Calculated properties

We ran PBEsol ΔSCF on r2SCAN+rVV10 geometries on a surface Zr atom (bonded to 6 O, and to O of the adsorbate; 1.3 Å below the adsorbate-free surface's top heavy atom) beside intact adsorbed H2O2 on clean m-ZrO2(-111) (surface coverage 0.75 nm⁻²) (remark: its lab check passed, but had no case like this; its calibration, in a metal, may not carry over; at best metastable, as a reacted form is lower; less sure for a transition metal in a compound) and found that its core-level Zr 3d5/2 binding energy (from the vacuum level of the adsorbate-free surface, calibrated to one measured line) is 186.41 eV.